compound	space group	case	theory	remark	result
tetragonal SrNi2Si2N	I4/mmm	neutral N vacancy (V(N)), 30-atom cell	HSEsol	-	density of states within about 0.4 eV of the Fermi level 0.334 states/eV per atom
trigonal Y3AsTe2	P-3m1	-	r²SCAN+SOC	-	density of states within about 0.4 eV of the Fermi level 0.475 states/eV per atom
Hf3S2SeTe3	-	neutral S vacancy in a sheet, 36-atom cell	HSE12	doubtful: the k-mesh, or the interpolation on it, may be too coarse	electron affinity 4.30 eV
Sc2AlSi2	P4/mbm	neutral Si vacancy, 30-atom cell	r²SCAN+rVV10	-	density of states within about 0.4 eV of the Fermi level 0.414 states/eV per atom
orthorhombic Cd2Sn2AsP3	Fmm2	-	GGA-PBEsol	-	energy of mixing from CdSnAs2 and CdSnP2 in the P-4m2 structure 2.193 meV/atom
orthorhombic TiV2C(010)	Cmcm	8.6 Å film	GGA-PBEsol	-	computed band gap 0.00 eV
monoclinic InRhF6	C2/m	free-standing 2D crystal, 1 layer	SCAN	-	computed band gap 2.34 eV
rhombohedral YAgOSe	R-3m	P replacing Se (P(Se)), 1 in 8	r²SCAN+rVV10	doubtful: the moment doesn't fit the electron count, so bands are partly filled on this k-mesh	computed widest gap near the Fermi level 0.623 eV; computed gap between filled and empty levels 0.000 eV
orthorhombic MgBe5NiO8	Immm	-	r²SCAN	doubtful: the cell and its end members may not have kept one structure	energy of mixing from Mg6NiO8 and Be6NiO8 in the Fm-3m structure 51.91 meV/atom
tetragonal Zr4PdAg	P4/mmm	neutral antisite Pd on the Ag sublattice (Pd(Ag)), 24-atom cell, from the pure elements	r²SCAN+SOC	doubtful: it includes the strain energy of another functional's geometry	formation energy -1.03 eV
PtNi2Cu5	Pbam	-	MS-PBEl	-	density of states within about 0.4 eV of the Fermi level 0.765 states/eV per atom
GaPOS3	P1	-	r²SCAN	-	formation energy -0.93 eV/atom
stibnite (Sb2S3)	-	Ge replacing Sb (Ge(Sb)) (3-fold site), 1 in 16	rVV10	-	substitution energy 0.74 eV
trigonal Mg6La2Si3	P31m	neutral antisite Si on the Mg sublattice (Si(Mg)) (7-fold site), 66-atom cell, from the pure elements	PET-OMat-S (machine-learned potential)	-	formation energy 0.77 eV
chalcopyrite-type ZnSiP2	-	Rh replacing Zn (Rh(Zn)), 1 in 8	GAM	-	substitution energy 0.78 eV
tetragonal Mn2GeSe4(101)	I-42m	10.1 Å film	MGGAC	not the ground state	electron affinity 4.62 eV